Compound & System & Functional & Remark & ¹⁷O quadrupole coupling constant (C_Q) [MHz] \\
\hline
non-crystalline In-Zn oxide of metal composition In:Zn = 2:1 & O atom (bonded to 4 In at 2.11 to 2.30 Å), no defects, quench #3 & r2SCAN with semicore states & such values missed their lab check; a learned potential made the glass & 1.92 \\
non-crystalline Ga-Zn oxide of metal composition Ga:Zn = 1:5 & O atom (bonded to 1 Ga and 2 Zn at 1.81 to 1.98 Å), no defects, quench #6 & r2SCAN with semicore states & such values missed their lab check; a learned potential made the glass & 3.89 \\